Formula & Space group & Method & Offset of the lowest direct bandgap above the fundamental bandgap (HSE06 hybrid functional with spin–orbit interaction) [eV] & E_g(HSE06) − E_g(HSE06+SOC) [eV] \\
\hline
Cs2SiS3 & C2/m, #12 & HSE06 with spin-orbit coupling & 0.03 & 0.00 \\
InSiSe3 & P-31m & HSE06 with spin-orbit coupling & 0.25 & 0.01 \\
Ga3CuAs2Te2 & P-4m2, #115 & HSE06 with spin-orbit coupling & 0.00 & 0.18 \\
CdHg2MgS4 & I-42m, #121 & HSE06 with spin-orbit coupling & 0.00 & 0.01 \\
Ca2Ge7O16 & P-4b2, #117 & HSE06 with spin-orbit coupling & 0.03 & 0.00 \\
InAsO3 & Pnma, #62 & HSE06 with spin-orbit coupling & 0.14 & 0.01 \\
HgAg2GeTe3S & Cm, #8 & HSE06 with spin-orbit coupling & 0.00 & 0.16 \\
BiKS2 & R-3m, #166 & HSE06 with spin-orbit coupling & 0.31 & 0.59 \\
InSbTe3 & R3m, #160 & HSE06 with spin-orbit coupling & 0.44 & 0.16 \\
CdSnAsP & I212121 & HSE06 with spin-orbit coupling & 0.00 & 0.05 \\
Cu2ZnSiTe2S2 & C2 & HSE06 with spin-orbit coupling & 0.01 & 0.13 \\
Cs2TeSe4 & C2/m, #12 & HSE06 with spin-orbit coupling & 0.19 & 0.03 \\
Sn2CdBeAs4 & I-42m, #121 & HSE06 with spin-orbit coupling & 0.00 & 0.12 \\
InSiTe3 & P-31m & HSE06 with spin-orbit coupling & 0.38 & 0.15 \\
BiSb3Te6 & R3m, #160 & HSE06 with spin-orbit coupling & 0.03 & 0.41 \\
α-GeTe & R3m, #160 & HSE06 with spin-orbit coupling & 0.30 & 0.13 \\
MgAg2GeO4 & I-4, #82 & HSE06 with spin-orbit coupling & 0.20 & 0.04 \\
Ti2PbO6 & C2/m, #12 & HSE06 with spin-orbit coupling & 0.30 & -0.02 \\